Formula; Space group; System; Functional; Remark; Result
Ag₃TaS₄; P4̄3m, #215; sulfur interstitial (Sᵢ); r2SCAN+rVV10 with HSE06 band edges; -; "acceptor ionization energy (0/-) 2.33 eV; (0/-) charge transition level below the CBM 0.44 eV; (-/2-) charge transition level above the VBM 2.45 eV; (-/2-) charge transition level below the CBM 0.33 eV"
cubic scandium(III) oxide; Ia3̄, #206; aluminum–nitrogen complex (Al_Sc–N_O); hybrid DFT (HSE06); "Al_Sc–N_O(+5) can rearrange into a lower defect; the host may rearrange around Al_Sc–N_O(+5)"; "(5+/4+) charge transition level above the VBM 0.26 eV; (5+/4+) charge transition level below the CBM 5.44 eV"
AgNO3; R3c; substitutional holmium impurity at the silver site; r2SCAN with HSE06 band edges; "further charges may be stable; 4f levels left out"; "(2+/+) charge transition level above the VBM 1.83 eV; (2+/+) charge transition level below the CBM 1.75 eV; (+/0) charge transition level above the VBM 3.51 eV; donor ionization energy (+/0) 0.07 eV"
Mg₃Te₂Se; Cc, #9; selenium interstitial (Seᵢ); r2SCAN+rVV10 with HSE06 band edges; -; "(2+/+) charge transition level above the VBM 0.04 eV; (2+/+) charge transition level below the CBM 3.16 eV; (+/0) charge transition level above the VBM 0.55 eV; donor ionization energy (+/0) 2.65 eV; (0/2-) charge transition level above the VBM 2.36 eV; (0/2-) charge transition level below the CBM 0.84 eV"
wurtzite beryllia; P6₃mc, #186; boron–vacancy complex (B_Be–V_Be); hybrid DFT (HSE06); "some electrons of B_Be–v_Be(-5) may be the host's own; B_Be–v_Be(-5) may not be converged"; "(3-/5-) charge transition level above the VBM 9.28 eV; (3-/5-) charge transition level below the CBM 0.30 eV"
CdAlSbS; R3m, #160; promethium at the cadmium position (Pm_Cd); r2SCAN+rVV10 with HSE06 band edges; 4f levels left out; "(+/0) charge transition level above the VBM 1.02 eV; donor ionization energy (+/0) 0.02 eV"
La₄N₂Se₃; C2/c, #15; arsenic at the selenium position (As_Se), site 8f at 0.12 0.13 0.54; r2SCAN+rVV10 with HSE06 band edges; -; "(+/0) charge transition level above the VBM 0.64 eV; donor ionization energy (+/0) 1.74 eV; acceptor ionization energy (0/-) 0.96 eV; (0/-) charge transition level below the CBM 1.42 eV"
thulium oxyiodide; P4/nmm, #129; tellurium at the iodine position (Te_I); r2SCAN+rVV10 with HSE06 band edges; 4f levels left out; "(2+/+) charge transition level above the VBM 0.24 eV; (2+/+) charge transition level below the CBM 4.04 eV; (+/0) charge transition level above the VBM 0.94 eV; donor ionization energy (+/0) 3.33 eV; acceptor ionization energy (0/-) 1.35 eV; (0/-) charge transition level below the CBM 2.92 eV"
spinel ZnSc₂S₄; -; aluminum at the zinc position (Al_Zn); r2SCAN with HSE06 band edges; Its formation energy is below zero at every Fermi level, so either the crystal takes up this defect in bulk, or a competing phase that would limit it isn't listed; "(+/0) charge transition level above the VBM 1.55 eV; donor ionization energy (+/0) 0.02 eV"
Ag₆Mo₁₀O₃₃; P1̄, #2; cadmium at the silver position (Cd_Ag), site 2i at 0.49 0.45 0.76; hybrid DFT (HSE06); further charges may be stable; "(+/0) charge transition level above the VBM 2.49 eV; donor ionization energy (+/0) 0.62 eV"
BiInTe₂; R3m, #160; nitrogen at the tellurium position (N_Te), site 3a at 0 0 0.41; hybrid DFT (HSE06); The perfect crystal gains by a distortion that a defect or a carrier set off in another calculation, so it is probably unstable at 0 K, and these numbers are for the undistorted form; "acceptor ionization energy (0/-) 0.00 eV; (0/-) charge transition level below the CBM 0.15 eV"
indium sulphide; I4₁/amd, #141; indium interstitial (Inᵢ); DD-RSH-CAM; further charges may be stable; "(3+/2+) charge transition level above the VBM 2.10 eV; (3+/2+) charge transition level below the CBM 0.15 eV"